Within SevenNet-l3i5 (machine-learned potential), Mg₂LaAs₂ [P-3m1] is found to have a C44 of 35.62 GPa, a Poisson's ratio (Voigt–Reuss–Hill average) of 0.288, a polycrystalline P-wave velocity of 4.599 km/s, a vt (polycrystal) of 2.511 km/s and an elastic Debye temperature θD of 286.1 K.

TaNb₅C₆ [P-6] was studied in PBEsol, where its average volume per atom equals 12 Å³/atom.

Within GFN1-xTB (tight binding), SnSiGe₂ [P3m1] (at 1.5 GPa) is found to have an average volume per atom of 25 Å³/atom.

Within HSE06, CuAlSeTe [Cc] is found to have a theoretical band gap of 2.2 eV.